With binary-encounter-Bethe (BEB) theory on Hartree-Fock orbitals with an ωB97M-V threshold, we obtain for gaseous BH(NMe2)2 (name: bis(dimethylamino)borane) (remark: not checked against measurements) a peak electron-impact total ionization cross section (TICS) of 17.5 Å² and an electron energy at the peak of the ionisation cross section of 76 eV.

Calculations on gaseous Ge(tBu)Cl3 (name: (tert-butyl)trichlorogermane) with binary-encounter-Bethe (BEB) theory on Hartree-Fock orbitals with an ωB97M-V threshold (remark: not checked against measurements) yield a peak electron-impact total ionization cross section (TICS) of 21.7 Å² and an electron energy at the peak of the ionisation cross section of 73 eV.

Calculations on gaseous WCl3(NH2) (name: amidotrichlorotungsten) with binary-encounter-Bethe (BEB) theory on Hartree-Fock orbitals with an ωB97M-V threshold (remark: not checked against measurements; Hartree-Fock's electronic state may differ from DFT's) yield a peak electron-impact total ionization cross section (TICS) of 15.8 Å² and an electron energy at the peak of the ionisation cross section of 74 eV.

Calculations on gaseous Al(Me-amd) (name: (N,N'-dimethylacetamidinato)aluminium) with binary-encounter-Bethe (BEB) theory on Hartree-Fock orbitals with an ωB97M-V threshold (remark: not checked against measurements) yield a peak electron-impact total ionization cross section (TICS) of 17.3 Å² and an electron energy at the peak of the ionisation cross section of 69 eV.

With binary-encounter-Bethe (BEB) theory on Hartree-Fock orbitals with an ωB97M-V threshold, we obtain for gaseous GeH3(OH) (name: hydroxygermane) (remark: not checked against measurements) a peak electron-impact total ionization cross section (TICS) of 6.05 Å² and an electron energy at the peak of the ionisation cross section of 74 eV.

Calculations on gaseous PdO(OH) (name: hydroxooxopalladium) with binary-encounter-Bethe (BEB) theory on Hartree-Fock orbitals with an ωB97M-V threshold (remark: not checked against measurements; its ionization threshold is unsure; Hartree-Fock's electronic state may differ from DFT's) yield a peak electron-impact total ionization cross section (TICS) of 7.52 Å² and an electron energy at the peak of the ionisation cross section of 98 eV.

With binary-encounter-Bethe (BEB) theory on Hartree-Fock orbitals with an ωB97M-V threshold, we obtain for gaseous Ta(SiH3)Cl4 (name: tetrachloro(silyl)tantalum) (remark: not checked against measurements; Hartree-Fock's electronic state may differ from DFT's) a peak electron-impact total ionization cross section (TICS) of 19.7 Å² and an electron energy at the peak of the ionisation cross section of 70 eV.

With binary-encounter-Bethe (BEB) theory on Hartree-Fock orbitals with an ωB97M-V threshold, we obtain for gaseous MoOF2 (name: difluorooxomolybdenum) (remark: not checked against measurements; Hartree-Fock's electronic state may differ from DFT's) a peak electron-impact total ionization cross section (TICS) of 6.88 Å² and an electron energy at the peak of the ionisation cross section of 109 eV.

Calculations on gaseous IrH(CO)2 (name: dicarbonylhydridoiridium) with binary-encounter-Bethe (BEB) theory on Hartree-Fock orbitals with an ωB97M-V threshold (remark: not checked against measurements; Hartree-Fock's electronic state may differ from DFT's) yield a peak electron-impact total ionization cross section (TICS) of 11.8 Å² and an electron energy at the peak of the ionisation cross section of 83 eV.

Calculations on gaseous InH3(NCMe) (name: (acetonitrile)trihydridoindium) with binary-encounter-Bethe (BEB) theory on Hartree-Fock orbitals with an ωB97M-V threshold (remark: not checked against measurements) yield a peak electron-impact total ionization cross section (TICS) of 11.4 Å² and an electron energy at the peak of the ionisation cross section of 74 eV.

Calculations on gaseous Ni(CO)3(N2) (name: tricarbonyl(dinitrogen)nickel) with binary-encounter-Bethe (BEB) theory on Hartree-Fock orbitals with an ωB97M-V threshold (remark: not checked against measurements; its ionization threshold is unsure; Hartree-Fock's electronic state may differ from DFT's) yield a peak electron-impact total ionization cross section (TICS) of 13.4 Å² and an electron energy at the peak of the ionisation cross section of 108 eV.

Calculations on gaseous GaCl3(SMe2) (name: trichloro(dimethyl sulfide)gallium) with binary-encounter-Bethe (BEB) theory on Hartree-Fock orbitals with an ωB97M-V threshold (remark: not checked against measurements) yield a peak electron-impact total ionization cross section (TICS) of 20.2 Å² and an electron energy at the peak of the ionisation cross section of 73 eV.